First-principles data

compound; symmetry; case; theory; remark; surface energy [J m⁻²]
palladium nickel germanide PdNiGe2; P21/m, #11; (010) face, 7.1 Å thin film; PBEsol; doubtful: it includes the strain energy of another functional's geometry; 1.56
cobalt platinum silicide CoPtSi4; R-3m, #166; (11-20) face, 7.8 Å thin film; MACE-MPA-0 (machine-learned potential); -; 1.35